- tetragonal Cl2 Cr1 O2 Sr2 (I4/mmm), using the Sr2CoO2Cl2 cell parameters: PBEsol (remark: without LO-TO splitting) ω_max(Γ) 555 cm⁻¹
- monoclinic Fe5 Ga1 (C2/m): PBEsol (remark: without LO-TO splitting) ω_max(Γ) 333 cm⁻¹
- NaMgRhH6 (F-43m): MACE-MPA-0 (machine-learned potential) (remark: without LO-TO splitting) ω_max(Γ) 1886 cm⁻¹
- trigonal Ge5 S5 Sn1 Te1 (P3m1), -1.2% equibiaxial strain in (0001): rVV10 (remark: without LO-TO splitting) ω_max(Γ) 289 cm⁻¹